DFT results

When Cd-doped layered hexagonal ZnO (8.33% of cation sites, layers held flat) (εxx = εyy = -3% referred to the wurtzite phase's (0001) plane, one SQS realization, Zn44Cd4O48) is calculated with HSE06 on r²SCAN+rVV10 geometries (remark: this method missed its lab check), the calculated band gap (counting any defect levels) is 2.24 eV.
We ran r²SCAN+rVV10 on Ruddlesden-Popper Ca4Zr3O10 ((001) film at +2% biaxial strain, space group Pc) (remark: not checked against measurements; the Ruddlesden-Popper cell can't hold tilts that may lower it) and found that its calculated band gap is 4.39 eV.
When rutile TiO2 with 2 Ti replaced by In and 1 by Mo in a supercell of 16 formula units (most stable of the configurations tested, unstressed, P1 space group) is calculated with HSE06 on r²SCAN+rVV10 geometries (remark: not checked against measurements; the rutile cell can't hold a distortion that may lower it), the calculated band gap is 3.11 eV.
We ran HSE06 on r²SCAN+rVV10 geometries on a bilayer of α-In2Se3-type In2Te3 (fourfold side up) on α-In2Se3-type In2Te3 (fourfold side down) in AbBcA BcAaB stacking (anion positions in capital letters, lowest atomic plane first) (remark: not checked against measurements; a layer's own planes slip at some shifts, so it may keep its form only by symmetry) and found that its calculated band gap is 1.07 eV.